Calculations on F migration by the interstitial mechanism in Ir (Fm-3m) (at the highest saddle for diffusion in three dimensions, F next to 6 Ir) with r²SCAN yield a shortest F-Ir distance of 1.97 Å, a distance of F from the nearest ideal Ir site of 1.58 Å and a length of F's hop of 1.93 Å.